Task: estimate the MACE-MPA-0 (machine-learned potential) result for NiMoTi2Si4 in Pm, #6.
Answer: lowest zone-centre optic mode frequency (negative when imaginary) 128.5 1/cm

Q: What does Stillinger-Weber (force field) give for CdZnTe2 in P3m1?
A: The lowest zone-centre optic mode frequency (negative when imaginary) is 54.04 1/cm.